First-principles data

Crystal  Space group  Case  Functional  Net magnetic moment [μB per atom]
CrGeTe₂  -  (101̄0)-oriented film, ~11 Å thick, indexed on the ordered crystal's axes  HSE06  1.00
Li₂CrO₃  C2/c  (001) face, d_slab = 4.7 Å  PBE  0.33